DFT results

According to transition-state theory on r2SCAN+rVV10, the reaction MoCl5 → MoCl5* (between the inhibitors) at a full inhibitor layer of benzenethiol (bound by PhSH → C6H5S* + ½ H2; 2.8 per nm²) on bare TiN(100) slab (lateral cell area 1.78 nm², under 10 Pa of gas) (remark: not checked against measurements; a lower path may exist; from a constrained structure, not a true saddle; the inhibitors move aside, over an unknown barrier; the product can fall back, so it assumes a further step that takes 1 s; the top may be a constrained point on the way into the layer; with estimated vibrations) has a log10 of the net rate per site in s⁻¹, ignoring competing reactions (250 °C) of -8.7, a log10 of the net rate per site in s⁻¹, ignoring competing reactions (400 °C) of -3.6 and a log10 of the net rate per site in s⁻¹, ignoring competing reactions (550 °C) of -1.1.
According to ωB97M-V//r2SCAN+rVV10, (cyclopentadienyl)tris(dimethylamido)hafnium adsorbed on a full inhibitor layer of 1-hexyne (bound by BuCCH + OH* → C6H9* + H2O; 5.0 per nm²), less one molecule per cell, on amorphous HfO2 with 6.7 OH per nm² (1.19 nm² cell) (remark: not checked against measurements; one patch of a glass that a learned potential made) has a molecular adsorption energy (negative if bound) of -1.07 eV.
At the transition-state theory on rev-vdW-DF2//r2SCAN+rVV10 level, the reaction Ru(EtCp)2 → Ru(EtCp)* + EtCp* (Ru(EtCp)2 = bis(ethylcyclopentadienyl)ruthenium) at a full inhibitor layer of aniline (bound by aniline → C6H6N* + ½ H2; 2.7 per nm²) on clean (110) surface of tungsten (lateral cell area 1.48 nm², under 10 Pa of gas) (remark: not checked against measurements; a structure isn't fully relaxed; from a constrained structure, not a true saddle; with estimated vibrations) shows a log10 of the rate constant of the reaction from the adsorbed state in s⁻¹ (250 °C) of -33.0.
At the r2SCAN+rVV10 level, the reaction C3H4F3S* → C3H4F3* + S* at a full inhibitor layer of CF3C2H4SH (bound by CF3C2H4SH → C3H4SF3* + ½ H2; 5.7 per nm²) on bare Ru(0001) (1.57 nm² cell) shows a Bader charge of the reacting Ru atom at the transition state of 0.12 e, a Bader charge of the reacting C atom at the transition state of -0.14 e and a Bader charge of the reacting S atom at the transition state of -0.43 e.
At the r2SCAN+rVV10 level, the reaction [C2H2N3]* + Ru(tmm)(CO)3 → [C2H2N3]Ru(tmm)(CO)2* + CO (Ru(tmm)(CO)3 = tricarbonyl(trimethylenemethane)ruthenium) at a full inhibitor layer of 1,2,4-triazole (bound by triazole → C2H2N3* + ½ H2; 5.4 per nm²) on clean (111) surface of copper (lateral cell area: 1.48 nm²) (remark: not checked against measurements; an unconfirmed saddle) shows a transition-state energy (relative to the separated reactants) of 0.93 eV and an activation barrier (from the adsorbed state) of 1.38 eV.
According to optB88-vdW//r2SCAN+rVV10, the reaction O-H* + Co(iPr-amd)2 → O-Co(iPr-amd)* + HiPr-amd (Co(iPr-amd)2 = bis(N,N'-diisopropylacetamidinato)cobalt) on methylated amorphous SiO2 as a model for SiOCH, with 2.8 Si–CH3 nm⁻² and 1.4 OH nm⁻² (lateral cell area: 1.45 nm²) (remark: not checked against measurements; one patch of a glass that a learned potential made; the slab may have a lower form) has a reaction energy (from the separated reactants to the adsorbed products) of -1.99 eV, a reaction energy (from the separated reactants to the separated products) of -0.70 eV and a desorption energy of the gaseous product of 1.30 eV.